Q: What does r2SCAN+U give for Br<sub>6</sub>CoCu<sub>4</sub>F (Cm, no. 8)?
A: The plasma frequency is 0.67 eV, the rms Fermi velocity is 0.74 ×10⁵ m/s, the resistivity times mean free path is 90.0 ×10⁻¹⁶ Ω m², the lowest plasma frequency is 0.63 eV, the highest plasma frequency is 0.72 eV and the resistivity times mean free path along best axis is 79.2 ×10⁻¹⁶ Ω m².

Q: What does r2SCAN meta-GGA give for Ca<sub>2</sub>Ga<sub>3</sub>Ni<sub>4</sub>Zn (P-4m2, no. 115)?
A: The plasma frequency is 4.43 eV, the rms Fermi velocity is 4.91 ×10⁵ m/s, the resistivity times mean free path is 13.4 ×10⁻¹⁶ Ω m², the lowest plasma frequency is 3.96 eV, the highest plasma frequency is 4.65 eV and the resistivity times mean free path along best axis is 11.7 ×10⁻¹⁶ Ω m².

Task: estimate the r2SCAN+rVV10 result for Ag<sub>3</sub>Br<sub>12</sub>PaRb<sub>2</sub> (R-3m, no. 166).
Answer: plasma frequency 0.42 eV, rms Fermi velocity 2.50 ×10⁵ m/s, resistivity times mean free path 751 ×10⁻¹⁶ Ω m², lowest plasma frequency 0.02 eV, highest plasma frequency 0.51 eV and resistivity times mean free path along best axis 501 ×10⁻¹⁶ Ω m²

Q: What does r2SCAN meta-GGA give for IrNi (P4/mmm, no. 123)?
A: The plasma frequency is 5.90 eV, the rms Fermi velocity is 4.38 ×10⁵ m/s, the resistivity times mean free path is 7.01 ×10⁻¹⁶ Ω m², the lowest plasma frequency is 4.53 eV, the highest plasma frequency is 6.48 eV and the resistivity times mean free path along best axis is 6.02 ×10⁻¹⁶ Ω m².

Q: What does r2SCAN+rVV10 give for CCa (C2/m, no. 12)?
A: The plasma frequency is 3.26 eV, the rms Fermi velocity is 4.29 ×10⁵ m/s, the resistivity times mean free path is 21.0 ×10⁻¹⁶ Ω m², the lowest plasma frequency is 1.59 eV, the highest plasma frequency is 4.22 eV and the resistivity times mean free path along best axis is 13.2 ×10⁻¹⁶ Ω m².

Task: estimate the r2SCAN meta-GGA result for AlGe<sub>3</sub>La<sub>2</sub>Pt<sub>4</sub> (P-4m2, no. 115).
Answer: plasma frequency 4.19 eV, rms Fermi velocity 4.94 ×10⁵ m/s, resistivity times mean free path 14.8 ×10⁻¹⁶ Ω m², lowest plasma frequency 2.48 eV, highest plasma frequency 4.82 eV and resistivity times mean free path along best axis 11.1 ×10⁻¹⁶ Ω m²

Task: estimate the r2SCAN meta-GGA result for SrPd2SnSi (P4/nmm).
Answer: plasma frequency 4.75 eV, rms Fermi velocity 6.27 ×10⁵ m/s, resistivity times mean free path 14.5 ×10⁻¹⁶ Ω m², lowest plasma frequency 2.70 eV, highest plasma frequency 5.50 eV and resistivity times mean free path along best axis 10.9 ×10⁻¹⁶ Ω m²

Task: estimate the r2SCAN meta-GGA result for AlCu<sub>3</sub>Y<sub>2</sub> (Fmmm, no. 69).
Answer: plasma frequency 4.45 eV, rms Fermi velocity 4.60 ×10⁵ m/s, resistivity times mean free path 12.3 ×10⁻¹⁶ Ω m², lowest plasma frequency 4.25 eV, highest plasma frequency 4.70 eV and resistivity times mean free path along best axis 11.3 ×10⁻¹⁶ Ω m²

Q: What does r2SCAN meta-GGA give for InNb<sub>3</sub> (Cmcm, no. 63)?
A: The plasma frequency is 2.96 eV, the rms Fermi velocity is 3.36 ×10⁵ m/s, the resistivity times mean free path is 20.1 ×10⁻¹⁶ Ω m², the lowest plasma frequency is 2.67 eV, the highest plasma frequency is 3.30 eV and the resistivity times mean free path along best axis is 17.0 ×10⁻¹⁶ Ω m².

Q: What does r2SCAN meta-GGA give for Al<sub>6</sub>FeGa<sub>2</sub> (P-62m, no. 189)?
A: The plasma frequency is 4.85 eV, the rms Fermi velocity is 7.84 ×10⁵ m/s, the resistivity times mean free path is 17.4 ×10⁻¹⁶ Ω m², the lowest plasma frequency is 2.91 eV, the highest plasma frequency is 7.32 eV and the resistivity times mean free path along best axis is 8.10 ×10⁻¹⁶ Ω m².

Task: estimate the r2SCAN meta-GGA result for AlCr<sub>4</sub>Nb<sub>5</sub> (P4/mmm, no. 123).
Answer: plasma frequency 3.41 eV, rms Fermi velocity 3.43 ×10⁵ m/s, resistivity times mean free path 16.0 ×10⁻¹⁶ Ω m², lowest plasma frequency 1.65 eV, highest plasma frequency 4.01 eV and resistivity times mean free path along best axis 11.9 ×10⁻¹⁶ Ω m²

Q: What does r2SCAN meta-GGA give for In<sub>3</sub>IrLaMg (Pmma, no. 51)?
A: The plasma frequency is 3.49 eV, the rms Fermi velocity is 4.99 ×10⁵ m/s, the resistivity times mean free path is 21.8 ×10⁻¹⁶ Ω m², the lowest plasma frequency is 3.37 eV, the highest plasma frequency is 3.66 eV and the resistivity times mean free path along best axis is 20.5 ×10⁻¹⁶ Ω m².

Q: What does r2SCAN+rVV10 give for Bi<sub>2</sub>Ca<sub>6</sub>NS (Fm-3m, no. 225)?
A: The plasma frequency is 2.68 eV, the rms Fermi velocity is 4.63 ×10⁵ m/s and the resistivity times mean free path is 32.8 ×10⁻¹⁶ Ω m².

Task: estimate the r2SCAN meta-GGA result for Zr2Fe2Co15 (R-3m).
Answer: plasma frequency 3.36 eV, rms Fermi velocity 2.68 ×10⁵ m/s, resistivity times mean free path 16.3 ×10⁻¹⁶ Ω m², lowest plasma frequency 3.24 eV, highest plasma frequency 3.59 eV and resistivity times mean free path along best axis 15.2 ×10⁻¹⁶ Ω m²

Q: What does r2SCAN meta-GGA give for LaSnYb (I4/mmm, no. 139)?
A: The plasma frequency is 1.16 eV, the rms Fermi velocity is 2.32 ×10⁵ m/s, the resistivity times mean free path is 88.2 ×10⁻¹⁶ Ω m², the lowest plasma frequency is 1.08 eV, the highest plasma frequency is 1.20 eV and the resistivity times mean free path along best axis is 86.3 ×10⁻¹⁶ Ω m².

Q: What does r2SCAN+rVV10 give for La6TeBr8 (R-3)?
A: The plasma frequency is 2.70 eV, the rms Fermi velocity is 4.31 ×10⁵ m/s, the resistivity times mean free path is 30.7 ×10⁻¹⁶ Ω m², the lowest plasma frequency is 0.23 eV, the highest plasma frequency is 3.31 eV and the resistivity times mean free path along best axis is 20.6 ×10⁻¹⁶ Ω m².